Relaxed structures from a DFT study of As on Ga's site at the P core of the 90° Shockley partial in GaP (F-43m)

They can include metastable forms and reference structures, such as a clean host or a free molecule. Learned potentials proposed many of the starting structures, and made any amorphous part.

The defect in the dipole's cell (AsGa287P288, charge -2), relaxed in r2SCAN:
576
Lattice="18.8726 -18.9398 0.0166 21.1277 18.9398 -0.0294 0 0 15.4207" pbc="T T T"
P 19.639 -16.179 0.032
Ga 21.841 -15.383 0.026
P 15.069 -13.021 0.032
P 21.746 -13.021 0.015
Ga 17.299 -12.229 0.027
P 10.563 -9.862 0.036
P 17.279 -9.859 0.016
Ga 12.804 -9.054 0.013
Ga 19.509 -9.073 0.008
P 19.551 -6.708 0.002
Ga 8.268 -5.877 0.026
Ga 15.103 -5.903 0.004
P 34.768 -3.582 0.02
P 8.179 -3.516 0.023
Ga 3.653 -2.754 0.026
Ga 17.5 -2.76 -0.004
P 17.828 -0.411 -0.005
P 36.661 -0.408 0.006
Ga 1.055 0.395 0.037
P 34.061 2.707 0.034
P 20.337 2.758 -0.01
Ga 36.281 3.545 0.021
Ga 16.009 3.604 -0.007
Ga 22.581 3.56 -0.008
P 16.08 5.945 -0.005
P 22.688 5.922 -0.006
P 29.431 5.873 0.042
Ga 18.283 6.727 -0.011
Ga 24.93 6.706 0.005
Ga 31.686 6.677 0.027
P 18.298 9.08 -0.008
P 24.96 9.073 0.002
Ga 13.875 9.841 -0.007
Ga 20.507 9.874 -0.009
Ga 27.197 9.865 0.017
P 13.836 12.192 0.012
P 20.463 12.232 -0.01
P 27.168 12.235 0.003
Ga 16.023 13.009 -0.01
Ga 22.677 13.024 -0.007
P 22.566 15.383 -0.01
Ga 18.077 16.177 -0.009
Ga 30.512 -2.846 0.074
P 3.305 -0.399 0.082
Ga 34.375 0.319 0.076
Ga 7.596 0.392 0.056
Ga 29.422 3.48 0.095
Ga 13.386 0.587 0.231
P 30.964 -0.651 0.439
Ga 11.164 0.586 1.295
P 11.775 -3.43 1.794
P 10.555 2.833 1.824
P 25.045 -12.982 1.914
Ga 20.643 -12.23 1.942
P 13.912 -9.872 1.946
P 20.613 -9.867 1.934
P 27.223 -9.859 1.904
Ga 16.156 -9.073 1.946
Ga 22.826 -9.073 1.928
Ga 29.444 -9.126 1.91
P 29.435 -6.796 1.904
P 16.199 -6.698 1.944
P 22.854 -6.715 1.923
P 9.453 -6.631 1.949
Ga 18.447 -5.917 1.933
Ga 25.07 -5.939 1.913
Ga 11.713 -5.817 1.882
P 18.577 -3.552 1.934
P 25.155 -3.581 1.91
Ga 20.827 -2.751 1.916
Ga 27.365 -2.81 1.905
Ga 14.126 -2.701 1.905
P 27.635 -0.451 1.875
P 21.118 -0.395 1.912
Ga 16.83 0.389 1.946
Ga 23.377 0.403 1.87
Ga 37.753 0.394 1.929
P 4.073 2.763 1.934
P 17.047 2.75 1.916
P 23.694 2.759 1.913
Ga 25.979 3.534 1.93
Ga 6.242 3.61 1.896
Ga 19.259 3.556 1.92
Ga 12.719 3.673 1.892
P 32.798 5.814 1.948
P 19.366 5.917 1.916
P 26.054 5.908 1.934
P 12.767 6 1.912
Ga 8.372 6.743 1.869
Ga 14.981 6.726 1.913
Ga 21.585 6.718 1.921
P 14.984 9.071 1.914
P 21.618 9.081 1.919
P 28.338 9.068 1.948
Ga 17.185 9.865 1.913
Ga 23.843 9.878 1.926
P 17.14 12.216 1.91
P 23.813 12.243 1.923
Ga 19.339 13.016 1.914
Ga 26.042 13.047 1.931
P 19.22 15.369 1.908
Ga 21.414 16.172 1.913
P 21.117 18.532 1.923
P 16.316 -16.178 1.967
Ga 18.528 -15.38 1.961
P 18.428 -13.017 1.951
Ga 13.91 -12.265 1.962
Ga 9.445 -9.03 1.965
Ga 31.62 -5.977 1.979
P 31.569 -3.648 2.031
P 4.827 -3.527 1.959
Ga 7.059 -2.683 1.988
Ga 33.718 -2.708 1.966
P 14.633 -0.386 1.975
P 33.325 -0.415 2.022
Ga 4.452 0.406 1.993
P 30.499 2.619 2.044
Ga 32.855 3.384 1.98
Ga 28.318 6.673 1.975
P 6.739 -0.327 2.107
Ga 29.863 0.3 2.216
P 11.313 -0.35 3.521
Ga 26.121 -9.109 3.836
P 26.122 -6.771 3.838
P 12.817 -6.636 3.842
Ga 28.341 -6.074 3.83
Ga 21.774 -5.917 3.85
P 28.337 -3.759 3.814
P 21.892 -3.557 3.847
P 34.84 -3.596 3.848
Ga 24.117 -2.767 3.839
Ga 10.755 -2.643 3.772
P 24.368 -0.41 3.83
Ga 26.581 0.372 3.76
Ga 34.555 0.361 3.789
P 13.744 2.762 3.806
P 20.346 2.761 3.846
P 7.284 2.888 3.844
Ga 15.954 3.536 3.833
Ga 22.59 3.56 3.84
Ga 9.481 3.658 3.77
P 16.053 5.894 3.829
P 22.696 5.928 3.846
P 9.472 5.996 3.789
Ga 11.677 6.749 3.837
Ga 18.261 6.698 3.838
P 11.671 9.083 3.835
P 18.288 9.056 3.833
Ga 13.888 9.826 3.845
Ga 20.498 9.861 3.843
P 20.459 12.22 3.839
Ga 16.05 12.999 3.844
Ga 22.67 13.016 3.847
P 22.552 15.374 3.842
P 19.647 -16.177 3.888
Ga 21.851 -15.382 3.882
P 15.082 -13.018 3.885
P 21.748 -13.022 3.869
Ga 17.308 -12.227 3.878
Ga 23.951 -12.23 3.856
P 10.561 -9.873 3.887
P 17.284 -9.862 3.869
P 23.912 -9.877 3.852
Ga 19.511 -9.076 3.862
Ga 12.795 -9.032 3.866
P 19.55 -6.713 3.858
Ga 15.084 -5.877 3.87
Ga 8.339 -5.771 3.881
P 15.183 -3.506 3.875
P 8.359 -3.357 3.884
Ga 3.632 -2.762 3.875
Ga 17.477 -2.744 3.862
P 3.306 -0.403 3.878
P 17.814 -0.395 3.912
P 36.796 -0.41 3.904
Ga 1.074 0.4 3.867
Ga 13.523 0.384 3.883
Ga 20.063 0.403 3.864
P 27.073 2.707 3.873
P 34.093 2.719 3.899
Ga 36.304 3.554 3.868
P 29.433 5.835 3.919
Ga 24.938 6.723 3.853
Ga 31.685 6.662 3.872
P 24.977 9.098 3.853
Ga 27.221 9.904 3.865
P 13.869 12.163 3.855
P 27.221 12.294 3.855
Ga 18.138 16.173 3.852
Ga 30.468 -2.906 3.994
Ga 29.422 3.425 3.969
Ga 7.729 0.581 4.106
P 29.912 -0.607 4.557
Ga 9.947 0.576 5.166
P 27.835 -0.6 5.495
Ga 27.37 -2.902 5.732
P 33.502 -0.45 5.729
P 10.523 2.821 5.679
Ga 12.725 3.573 5.741
P 12.756 5.927 5.748
Ga 8.376 6.735 5.732
P 14.998 9.011 5.746
P 16.322 -16.176 5.832
Ga 18.535 -15.379 5.822
P 18.429 -13.015 5.809
P 25.044 -12.981 5.796
Ga 13.947 -12.223 5.809
Ga 20.645 -12.23 5.8
P 20.613 -9.867 5.792
P 27.228 -9.86 5.763
P 13.928 -9.845 5.792
Ga 16.169 -9.064 5.795
Ga 22.826 -9.074 5.778
Ga 29.444 -9.112 5.781
Ga 9.443 -9.034 5.81
P 29.441 -6.776 5.776
P 16.211 -6.697 5.786
P 22.854 -6.718 5.777
P 9.45 -6.636 5.807
Ga 25.073 -5.954 5.768
Ga 31.651 -6.03 5.802
Ga 18.455 -5.916 5.786
Ga 11.708 -5.82 5.787
P 4.801 -3.552 5.797
P 18.586 -3.556 5.781
P 25.153 -3.602 5.769
P 11.76 -3.428 5.782
Ga 20.833 -2.754 5.78
Ga 33.758 -2.812 5.772
Ga 7.019 -2.698 5.793
Ga 14.082 -2.68 5.822
P 21.131 -0.4 5.783
Ga 4.295 0.397 5.839
Ga 16.669 0.402 5.828
Ga 23.357 0.417 5.762
Ga 37.841 0.408 5.808
P 4.066 2.767 5.798
P 17.021 2.754 5.771
P 23.679 2.77 5.774
Ga 19.247 3.55 5.767
Ga 32.944 3.522 5.825
Ga 6.245 3.61 5.793
Ga 25.951 3.553 5.767
P 19.356 5.915 5.769
P 26.045 5.922 5.784
P 32.844 5.9 5.805
Ga 14.973 6.673 5.755
Ga 21.579 6.712 5.77
Ga 28.307 6.688 5.816
P 21.61 9.075 5.772
P 28.333 9.077 5.796
Ga 17.193 9.833 5.761
Ga 23.837 9.868 5.778
P 17.166 12.182 5.752
P 23.802 12.231 5.776
Ga 19.357 13.004 5.772
Ga 26.029 13.03 5.776
P 19.255 15.36 5.773
Ga 21.444 16.174 5.783
P 21.203 18.541 5.808
P 31.622 -3.69 5.864
P 6.484 -0.383 5.865
P 14.377 -0.327 5.94
P 30.703 2.671 5.919
Ga 31.325 0.355 6.182
P 9.795 -0.375 7.374
Ga 26.835 0.392 7.54
Ga 10.402 -2.668 7.622
P 24.523 -0.399 7.617
Ga 9.494 3.624 7.624
Ga 21.853 -15.376 7.742
P 15.073 -13.019 7.743
P 21.756 -13.012 7.727
Ga 17.305 -12.226 7.737
Ga 23.95 -12.187 7.712
P 10.56 -9.858 7.743
P 17.281 -9.857 7.728
P 23.928 -9.837 7.707
Ga 12.803 -9.053 7.721
Ga 19.513 -9.071 7.72
Ga 26.144 -9.069 7.689
P 12.842 -6.673 7.696
P 19.554 -6.705 7.717
P 26.17 -6.717 7.695
Ga 28.391 -5.962 7.7
Ga 8.266 -5.876 7.735
Ga 15.101 -5.902 7.715
Ga 21.785 -5.911 7.708
P 34.856 -3.657 7.682
P 28.461 -3.6 7.697
P 8.176 -3.515 7.733
P 15.226 -3.541 7.707
P 21.918 -3.547 7.709
Ga 3.662 -2.756 7.745
Ga 17.494 -2.757 7.707
Ga 24.157 -2.748 7.698
P 17.819 -0.407 7.705
P 36.756 -0.425 7.717
Ga 34.525 0.332 7.653
Ga 20.044 0.408 7.687
P 27.112 2.739 7.666
P 7.334 2.774 7.7
P 20.331 2.764 7.699
P 13.814 2.882 7.696
Ga 16.006 3.603 7.7
Ga 22.575 3.566 7.696
Ga 36.305 3.55 7.733
P 16.077 5.944 7.696
P 22.682 5.928 7.703
P 29.435 5.858 7.742
P 9.464 5.964 7.654
Ga 11.675 6.705 7.674
Ga 18.28 6.725 7.699
Ga 24.925 6.708 7.711
Ga 31.681 6.684 7.725
P 11.674 9.04 7.676
P 18.297 9.077 7.7
P 24.956 9.076 7.711
Ga 13.904 9.749 7.671
Ga 20.508 9.869 7.703
Ga 27.194 9.866 7.722
P 13.902 12.07 7.658
P 20.469 12.226 7.706
P 27.166 12.236 7.711
Ga 16.069 12.939 7.678
Ga 22.682 13.021 7.709
P 22.575 15.378 7.714
Ga 18.14 16.147 7.699
P 19.654 -16.175 7.753
P 3.335 -0.4 7.815
Ga 1.1 0.402 7.787
Ga 7.594 0.39 7.768
P 34.083 2.694 7.756
Ga 29.434 3.458 7.784
Ga 30.7 -2.934 7.878
Ga 13.384 0.585 7.941
P 31.24 -0.632 8.47
Ga 11.163 0.582 9.005
P 33.288 -0.64 9.421
P 11.773 -3.428 9.504
P 27.653 -0.429 9.546
Ga 23.381 0.411 9.547
P 10.554 2.828 9.535
P 25.043 -12.983 9.626
P 20.622 -9.861 9.645
P 27.217 -9.869 9.613
Ga 29.436 -9.159 9.62
Ga 22.838 -9.062 9.638
P 29.443 -6.831 9.607
P 22.875 -6.704 9.634
Ga 31.687 -6.243 9.621
Ga 18.445 -5.915 9.643
Ga 25.095 -5.925 9.622
Ga 11.712 -5.815 9.591
P 25.215 -3.565 9.632
P 18.572 -3.55 9.643
Ga 33.758 -2.967 9.619
Ga 27.435 -2.781 9.615
Ga 14.124 -2.699 9.615
Ga 20.82 -2.747 9.624
P 21.121 -0.392 9.604
P 17.043 2.758 9.63
P 23.694 2.763 9.611
Ga 25.982 3.526 9.62
Ga 6.244 3.61 9.609
Ga 19.256 3.56 9.631
Ga 12.718 3.666 9.603
P 32.792 5.833 9.648
P 19.36 5.922 9.63
P 26.055 5.903 9.63
P 12.768 5.991 9.622
Ga 8.369 6.734 9.58
Ga 14.987 6.705 9.627
Ga 21.582 6.718 9.634
P 14.993 9.041 9.628
P 21.614 9.081 9.635
P 28.336 9.071 9.649
Ga 17.189 9.848 9.631
Ga 23.841 9.875 9.639
P 17.148 12.2 9.635
P 23.813 12.24 9.64
Ga 19.345 13.005 9.634
Ga 26.043 13.044 9.645
P 19.231 15.361 9.639
Ga 21.423 16.17 9.638
P 16.327 -16.175 9.683
Ga 18.541 -15.374 9.677
P 18.432 -13.012 9.663
Ga 13.911 -12.259 9.669
Ga 20.649 -12.223 9.653
P 13.911 -9.868 9.656
Ga 16.155 -9.072 9.656
Ga 9.442 -9.025 9.672
P 16.198 -6.697 9.654
P 9.452 -6.628 9.658
P 31.674 -3.97 9.698
P 4.829 -3.531 9.678
Ga 7.061 -2.686 9.703
P 14.633 -0.384 9.685
Ga 4.467 0.407 9.722
Ga 16.827 0.395 9.658
Ga 37.749 0.4 9.662
P 4.078 2.763 9.651
Ga 32.834 3.42 9.667
Ga 28.315 6.678 9.67
P 21.113 18.531 9.653
P 6.75 -0.329 9.826
P 30.485 2.643 9.768
Ga 29.807 0.348 10.094
P 11.315 -0.35 11.234
Ga 26.539 0.401 11.446
Ga 26.147 -9.075 11.546
P 26.179 -6.717 11.544
Ga 28.419 -6.013 11.536
P 21.893 -3.556 11.547
P 28.514 -3.644 11.538
Ga 24.118 -2.764 11.536
Ga 10.757 -2.643 11.485
P 24.341 -0.404 11.51
P 36.582 -0.417 11.526
Ga 34.265 0.356 11.529
P 13.745 2.763 11.52
Ga 22.593 3.558 11.548
Ga 9.482 3.652 11.481
P 9.47 5.99 11.5
Ga 11.676 6.736 11.548
P 11.67 9.066 11.546
P 19.654 -16.173 11.603
Ga 21.858 -15.374 11.595
P 15.066 -13.03 11.593
P 21.755 -13.012 11.581
Ga 17.299 -12.235 11.587
Ga 23.96 -12.214 11.567
P 10.561 -9.863 11.594
P 17.28 -9.867 11.578
P 23.933 -9.854 11.562
Ga 19.51 -9.079 11.571
Ga 12.796 -9.027 11.576
P 19.551 -6.715 11.564
P 12.816 -6.632 11.551
Ga 15.083 -5.874 11.579
Ga 21.776 -5.916 11.555
Ga 8.341 -5.773 11.594
P 34.813 -3.612 11.604
P 15.181 -3.504 11.585
P 8.362 -3.359 11.597
Ga 3.631 -2.764 11.593
Ga 17.472 -2.741 11.57
As 30.678 -2.719 11.573
P 3.299 -0.405 11.595
P 17.82 -0.392 11.618
Ga 1.065 0.401 11.591
Ga 13.526 0.385 11.596
Ga 20.072 0.405 11.568
P 27.067 2.726 11.574
P 34.042 2.724 11.578
P 20.348 2.762 11.553
P 7.286 2.885 11.556
Ga 15.954 3.542 11.553
Ga 36.287 3.539 11.567
P 16.05 5.901 11.558
P 22.699 5.925 11.554
P 29.423 5.872 11.622
Ga 18.259 6.701 11.558
Ga 24.942 6.715 11.559
Ga 31.681 6.677 11.581
P 18.283 9.06 11.561
P 24.979 9.091 11.561
Ga 13.9 9.772 11.573
Ga 20.495 9.86 11.562
Ga 27.222 9.901 11.573
P 13.88 12.094 11.583
P 20.454 12.22 11.564
P 27.223 12.29 11.566
Ga 16.043 12.973 11.569
Ga 22.667 13.014 11.564
P 22.55 15.372 11.566
Ga 18.103 16.169 11.557
Ga 29.405 3.481 11.683
Ga 7.737 0.58 11.822
P 29.629 -0.505 12.374
Ga 9.953 0.577 12.881
P 27.643 -0.504 13.296
Ga 27.37 -2.841 13.448
P 10.527 2.823 13.393
Ga 8.373 6.732 13.44
P 16.294 -16.18 13.529
Ga 18.517 -15.387 13.525
P 18.419 -13.022 13.517
P 25.042 -12.981 13.507
Ga 13.947 -12.216 13.521
Ga 20.638 -12.234 13.508
P 20.61 -9.871 13.499
P 27.221 -9.864 13.474
P 13.93 -9.84 13.501
Ga 16.17 -9.062 13.504
Ga 22.824 -9.076 13.486
Ga 29.436 -9.125 13.486
Ga 9.445 -9.034 13.524
P 29.421 -6.791 13.493
P 16.211 -6.696 13.494
P 22.856 -6.72 13.48
P 9.453 -6.636 13.519
Ga 31.62 -6.054 13.49
Ga 25.075 -5.954 13.47
Ga 18.455 -5.916 13.492
Ga 11.71 -5.819 13.499
P 31.549 -3.713 13.535
P 4.804 -3.555 13.509
P 18.583 -3.557 13.485
P 25.162 -3.604 13.45
P 11.762 -3.427 13.494
Ga 20.829 -2.754 13.48
Ga 33.679 -2.774 13.51
Ga 7.021 -2.699 13.505
Ga 14.084 -2.679 13.535
P 21.135 -0.401 13.488
P 33.308 -0.427 13.488
Ga 4.297 0.397 13.548
Ga 16.677 0.401 13.54
Ga 23.362 0.416 13.473
Ga 37.689 0.39 13.482
P 4.068 2.766 13.509
P 17.025 2.754 13.486
P 23.68 2.768 13.484
Ga 19.252 3.546 13.479
Ga 32.92 3.544 13.544
Ga 6.245 3.611 13.504
Ga 12.728 3.576 13.456
Ga 25.951 3.554 13.486
P 12.757 5.93 13.465
P 19.36 5.912 13.483
P 26.046 5.922 13.495
P 32.845 5.917 13.508
Ga 14.969 6.689 13.49
Ga 21.584 6.707 13.483
Ga 28.304 6.699 13.534
P 14.986 9.033 13.505
P 21.614 9.071 13.485
P 28.333 9.084 13.509
Ga 17.183 9.848 13.488
Ga 23.84 9.862 13.489
P 17.14 12.202 13.496
P 23.805 12.226 13.487
Ga 19.335 13.019 13.488
Ga 26.031 13.026 13.488
P 19.216 15.378 13.491
Ga 21.412 16.181 13.49
P 21.1 18.542 13.481
P 6.485 -0.384 13.576
P 30.669 2.767 13.617
P 14.383 -0.326 13.652
Ga 31.077 0.448 13.875
P 9.797 -0.375 15.087
Ga 10.405 -2.668 15.333
Ga 26.762 0.426 15.33
Ga 9.497 3.631 15.334
Ga 23.94 -12.199 15.422
P 23.912 -9.853 15.417
Ga 26.125 -9.091 15.402
P 12.844 -6.674 15.407
P 26.13 -6.749 15.405
Ga 28.337 -5.997 15.414
Ga 21.781 -5.915 15.412
P 28.351 -3.664 15.396
P 21.907 -3.551 15.405
P 15.23 -3.542 15.417
Ga 24.144 -2.754 15.389
P 24.482 -0.401 15.359
Ga 20.056 0.403 15.402
P 7.337 2.777 15.41
P 27.099 2.762 15.403
P 13.817 2.884 15.409
P 9.466 5.972 15.364
Ga 11.677 6.719 15.386
P 11.671 9.058 15.39
